Computed values

Y8Ti (I4/mmm); DFT (r2SCAN); ΔE_f: 0.14 eV per atom
Ti₅NbAl₂C₄ (P3m1, no. 156), neutral Al antisite on the Ti site (Al_Ti) (site 3 of 5), 48-site supercell; r2SCAN+D3(BJ); density of states N(E) averaged over approximately E_F ± 0.4 eV: 0.289 states/eV per atom
Cd₄HgS₄Se (010) (Cm, no. 8), t_film = 4.2 Å; AM05; electron affinity: 3.60 eV
WRhNi₆ (100) (I4/mmm, no. 139), t_film = 3.6 Å; hybrid DFT (HSE06) (remark: doubtful: it includes the strain energy of another functional's geometry); surface energy: 1.97 J/m²
BeZn₂Te₃, (100) slab, ≈8-Å-thick layer, film plane {110} in the underlying cubic frame; TASK; ionization potential: 5.47 eV
MgBi₂Te₄ (R3̄m, no. 166), neutral Bi vacancy (V_Bi), 28-site supercell; r2SCAN+D3(BJ)-ATM (remark: doubtful: the moment doesn't fit the electron count, so bands are partly filled on this k-mesh); total magnetization of the cell: 2.379 μ_B; highest spin moment of any atom: 0.412 μ_B
TiMnO₄ (001) (P2/c, no. 13), t_film = 4.9 Å; r2SCAN+rVV10 (remark: not the ground state); electron affinity: 5.90 eV
CsCl₂ (P1̄, no. 2); HISS; calculated largest gap near E_F: 3.936 eV; calculated ε(lowest unoccupied) − ε(highest occupied): 3.936 eV
tin, (110) slab, with a thickness of about 8 Å; rMS-RPBEl; E_vac − E_F: 3.98 eV
Ti₄CoGe₃ (101) (I4/mcm, no. 140), t_film = 11.0 Å; DFT (r2SCAN); nearest-neighbor distance averaged over all atoms: 2.495 Å; geometric slab thickness excluding atomic radii: 9.752 Å; minimum interatomic distance: 2.317 Å
Ga4AlN5 (Imm2), As substituting for N (next to 4 Ga), 1 in 25; hybrid DFT (HSE06) (remark: doubtful: it includes the strain energy of another functional's geometry); substitution energy E_sub: 3.14 eV
ScIn₄GaN₆ (P3, no. 143), Al atom occupying an In lattice site (Al_In) (site 1 of 2), 1/12 substitution; DFT (PBEsol); substitution energy E_sub: -2.81 eV